## diffusion of silicon along the Σ5 (210)[001] symmetrical tilt grain boundary in body-centered cubic molybdenum
RPBE results
remark: the same calculation in r2SCAN missed its lab check
migration energy of the substitutional silicon–molybdenum vacancy complex along [001]: 1.51 eV
migration energy of the substitutional silicon–molybdenum vacancy complex along [1-20]: 2.56 eV
Si interstitial/interstitialcy migration energy, [001] direction: 1.33 eV